Simulation summary

crystal & space group & system & functional & remark & on-site force constant (stiffest axis, with all other atoms held) [eV/Å²] & on-site force constant (middle axis, with all other atoms held) [eV/Å²] & on-site force constant (softest axis, with all other atoms held) [eV/Å²] \\
\hline
wurtzite AlN & P63mc & B on Al's site next to Zr on Al's site, charge +1, C1 symmetry, atom: the defect's B, with 4 N as neighbours & r2SCAN meta-GGA & the structure may be metastable in r2SCAN; the defect has a further local mode, which wasn't calculated & 17.4 & 15.4 & 13.4 \\